Calculated properties

rutile stannic oxide [P4$_2$/mnm], Zr-for-Sn substitution, at the allowed chemical potentials that minimize its formation energy
functional: r2SCAN with HSE06 band edges
formation energy with the Fermi level at midgap: 0.36 eV